| crystal | space group | system | method | remark | result |
|---|---|---|---|---|---|
| hafnium titanate (HfTiO4) | #12 | +2% equibiaxial strain in (010) | r2SCAN+D3(BJ)-ATM | - | strain energy 10.82 meV atom⁻¹; mean biaxial stress (tension positive) 6.486 GPa |
| indium gallium antimonide (InGa6Sb7) | #160 | - | PBE | - | E_f -0.14 eV/atom |
| aluminum phosphate (AlPO4) | #82 | +2% equibiaxial strain in (001) | PET-MAD-S 1.6 (machine-learned potential) | - | strain energy 1.723 meV atom⁻¹; mean biaxial stress (tension positive) 0.861 GPa |
| anti-CdI2-type tantalum hemicarbide | - | -1.5% equibiaxial strain in (0001) | LDA | without LO-TO splitting | maximum zone-center phonon frequency (no LO-TO splitting) 700 cm^-1 |
| Ge3Si2C | #44 | - | PBEsol | - | lattice parameter along the a axis 3.613 angstrom; lattice constant b 3.709 angstrom; c-axis length 15.77 angstrom; ρ 4.497 g/cm3; avg. NN distance rNN 2.201 angstrom; shortest Si nearest-neighbour distance 2.035 angstrom |
| Mg4SeTe3 | #115 | - | PBEsol | - | volume per atom 31.4 Å3/atom |
| Li | Im-3m | - | PBEsol+SOC | - | DOS near EF (about ±0.2 eV) 0.480 states/eV per atom; Fermi-surface average of vF 8.350 10⁵ m/s |
| SnGe2SiO8 | #6 | - | PBE+D3 | - | electron band mass 0.24 m0 |
| TaCo4Ni3Si4 | Pm | - | PET-OMat-S (machine-learned potential) | - | E_f -0.42 eV/atom |
| sodium zinc germanide (NaZn2Ge2) | #139 | under uniaxial strain of +2% in the [001] direction, other dimensions fixed | LDA | - | DOS near EF (about ±0.2 eV) 0.184 states/eV per atom; strain energy 2.829 meV atom⁻¹; σ (uniaxial, tension positive) 2.777 GPa |
| magnesium zinc oxide (MgZnO2) | #99 | under uniaxial strain of +1.5% in the [001] direction, other dimensions fixed | PBEsol | - | static relative permittivity 17.2 |
| Al2AsPO8 | #16 | -1.6% equibiaxial strain in (100) | PBE+D3(BJ) | - | computed band gap 3.55 eV |
| InGaPSb | #160 | under biaxial strain of +1.5% in the (0001) plane, other dimensions fixed | PBEsol | - | avg. NN distance rNN 2.497 angstrom; shortest Ga nearest-neighbour distance 2.366 angstrom; distance from Ga to its farthest first-shell neighbor 2.646 angstrom |
| InAl2As3 | P3m1 | - | PBEsol | - | G_Hill 34.34 GPa; E_Hill 87.78 GPa; C11 118.1 GPa; C12 42.87 GPa; C13 35.96 GPa |
| MgCdZn2O4 | Pm | - | PBE | doubtful | static relative permittivity 11.1 |
| LaBaPI2 | P-6m2 | at 6 GPa | r²SCAN | doubtful: the gap is so narrow that the bands may be inverted | directional harmonic mean hole mass ⟨1/mh*⟩⁻¹ 0.238 m0 |